First-principles data

An ordered monolayer of the thiol C11H24OS (R-SH → RS* + ½ H2, R = 11-hydroxyundecyl) on clean Mo(110) (packing density 4.77 molecules/nm², 1 per supercell) was studied in rev-vdW-DF2 (remark: not checked against measurements), where its reaction energy per molecule (from the uncoated surface and the gas, negative if favourable) equals -3.37 eV, its reaction energy per area (from the uncoated surface and the gas, negative if favourable) equals -16.1 eV/nm² and its work function of the uncoated surface equals 4.83 eV.
Within rev-vdW-DF2, an ordered monolayer of the sulfonic acid C6H6O3S (R-SO3H → RSO3* + ½ H2, R = phenyl) on clean W(110) (packing density 4.72 molecules/nm², 2 per supercell) (remark: this kind of calculation missed its lab check; such changes were mostly too negative) is found to have a change in work function on coating of -3.23 eV.
antipolar o-Hf0.5Zr0.5O2 (Pbca) doped with 12.5 cat.% Nb and with N on 6.25% of the anion sites (σ = 0, single SQS configuration, Hf14Zr14Nb4O60N4) was studied in LDA (remark: not checked against measurements), where its computed band gap (counting any defect levels) equals 2.45 eV.
An In atom (with a share of the trapped electrons; neighbours O at 2.07, 2.21, 2.21, 2.38 and 2.42 Å; nearest metal Ga at 2.86 Å; 1.81 Å from the defect) at an O vacancy holding one H (charge -1; as H on metal; the missing O was bonded to 4 In; nearest metals Ga at 1.7 Å, In at 1.7 Å, In at 1.8 Å, In at 3.2 Å and Zn at 3.6 Å) in amorphous mixed oxide of indium, gallium and zinc in the atomic proportions 4:1:1 was studied in r2SCAN (remark: a learned potential made the glass; it may ionize in a larger cell; metals trap two of the electrons, and in HSE06 such forms are almost never as stable as charge +1), where its gain of s electrons in the atom's sphere (relative to the same atom without the defect) equals 0.06.
A C atom (in C3H9Si; bonded to 3 H and Si; one of 3 alike) of the adsorbed product of the step Si-H* + SiMe3(NMe2) → Si-SiMe3* + HNMe2 on Si0.5Ge0.5(100)-(2×1), with one H on each dimer atom (coverage 0.82 per nm²) was studied in r²SCAN ΔSCF on r²SCAN+rVV10 geometries (remark: not checked against measurements; one random arrangement of the alloy; the product may have lower forms), where its core-level C 1s binding-energy shift (relative to C bonded to 3 H and Si in gaseous SiMe3(NMe2)) equals -0.96 eV, its initial-state part of the C 1s shift (relative to C bonded to 3 H and Si in gaseous SiMe3(NMe2)) equals 0.55 eV and its final-state (screening) part of the C 1s shift (relative to C bonded to 3 H and Si in gaseous SiMe3(NMe2)) equals -1.51 eV.
the gas-phase reaction SnF4(NHMe2) → SnF4 + HNMe2 was studied in a collision-limit estimate on CCSD(T)//PBE0-D3(BJ) (remark: not checked against measurements), where its log10 of an upper bound on the high-pressure rate constant in s⁻¹ (200 °C) equals 2.7, its log10 of an upper bound on the high-pressure rate constant in s⁻¹ (300 °C) equals 5.4 and its log10 of an upper bound on the high-pressure rate constant in s⁻¹ (400 °C) equals 7.3.
Within transition-state theory on HSE06-D3(BJ)//r²SCAN+rVV10, the reaction O-H* + Hf(NMe2)4 → O-Hf(NMe2)3* + HNMe2 (Hf(NMe2)4 = tetrakis(dimethylamido)hafnium) at a full inhibitor layer of trimethoxy(propyl)silane (bound by Si(nPr)(OMe)3 + H* → SiC5H13O2* + CH4O; 2.0 per nm²) on amorphous TiO2 with 4.1 OH/nm² (1.46 nm² slab cell, gas phase at 10 Pa) (remark: not checked against measurements; from a constrained structure, not a true saddle; one patch of a glass that a learned potential made; other bonds change too; the top may be a constrained point on the way into the layer; with estimated vibrations) is found to have a Arrhenius activation energy of the reaction from the adsorbed state (250 °C) of 0.78 eV, a log10 of the rate constant of the reaction from the adsorbed state in s⁻¹ (250 °C) of 1.8, a log10 of the reverse rate constant in s⁻¹ (250 °C) of 0.3 and a log10 of the reaction probability per collision (250 °C) of -9.1.
Within LDA, wurtzite-type GaN with magnesium substituted on 4.17% and titanium on 4.17% of the cation sites (σ = 0, single SQS configuration, Ga44Mg2Ti2N48) (remark: not checked against measurements) is found to have a longitudinal sound speed along c at open circuit of 8.01 km/s.
Ru(10-15) with adsorbed CHNH was studied in rev-vdW-DF2, where its net Bader charge on the adsorbate equals -0.69 e, its work function change on adsorption (one adsorbate per 1.35 nm²) equals -0.30 eV and its highest harmonic wavenumber of the adsorbate equals 3330 cm-1.
the gas-phase dissociative ionization e⁻ + RhCp(OH2) → Rh(OH2) + Cp⁺ + 2 e⁻ was studied in ωB97M-V//ωB97X-D3(BJ) (remark: not checked against measurements; a ground state's spin is unsure), where its thermochemical threshold energy at 0 K equals 11.61 eV.
CH2C/CoSi(100) with mixed Co/Si termination was studied in optB88-vdW//rev-vdW-DF2 (remark: the same calculation in rev-vdW-DF2 missed its lab check), where its formation energy (against CH4(g) and H2(g)) equals 2.41 eV.
Hf(OEt)4 adsorbed on Si(100)-(2×1), with one Cl on each dimer atom (associative (non-dissociative) adsorption at 0.42 nm⁻²) was studied in r²SCAN+rVV10 (remark: at best metastable, as a reacted form is lower in r2SCAN+rVV10), where its shortest nonbonded distance from adsorbate Hf to surface Cl equals 3.94 Å and its largest change in Hf-O bond length on adsorption equals 0.021 Å.
A Ta atom (in C10H31N5Ta; bonded to 5 N, and to O of the surface) of reacted Ta(NMe2)5 (turned into C10H31N5Ta (with H from the slab, on Hf and O)) on hydroxylated m-HfO2(-111) slab with 2.3 singly coordinated and 2.3 bridge-bonded OH groups per nm² of surface (0.76 nm⁻² coverage) was studied in PBEsol ΔSCF on r²SCAN+rVV10 geometries (remark: its lab check passed, but had no case like this; its calibration, in a metal, may not carry over; other products may be lower; less sure for a transition metal in a compound), where its core-level Ta 4f7/2 binding energy (from the vacuum level of the adsorbate-free surface, calibrated to one measured line) equals 28.99 eV.
A suspended (110)-oriented film, 0.67 nm in thickness, of cubic Rh [Fm-3m] (5 atomic planes, ordered array of 9.8 Cl adatoms per nm² on the upper surface) was studied in r2SCAN (remark: not checked against measurements; magnetic here, unlike the bulk, perhaps spuriously; the adsorbed atoms are so close that they probably repel and overlap), where its adsorption energy per Cl atom (against ½ Cl2, negative if bound, without zero-point energy) equals -1.43 eV.
Within HSE06 on r²SCAN geometries, a Ga atom (bonded to 4 O; 3.52 Å from the defect) at an O vacancy holding two H (charge +2; as one H on metal and a hydroxyl; the missing O was bonded to 2 In and 1 Zn; nearest metals In at 2.1 Å, Zn at 2.1 Å, In at 2.2 Å, Ga at 2.9 Å and Zn at 3.4 Å) in amorphous InGaZnO4 (cooled at 3 K/ps) (remark: such values missed their lab check; a learned potential made the glass) is found to have a quadrupole coupling C_Q of ⁷¹Ga of 19.7 MHz.
SnO2 (P42/mnm) doped on the O site at an atomic ratio F/(F+O) of 3.12% (1.7×10²¹ cm⁻³) (periodic charge-neutral doping, pristine r2SCAN lattice constants, SOC not included) was studied in LAK on r²SCAN geometries (remark: not checked against measurements), where its band velocity relative to the undoped band's (corrected for the array's band folding, at the Fermi surface) equals 0.99, its spectral weight kept by the unfolded band (at the Fermi surface) equals 97 %, its share of the band on F (at the Fermi surface) equals 1.1 % and its share of the band on the replaced atom before doping (at the Fermi surface) equals 1.4 %.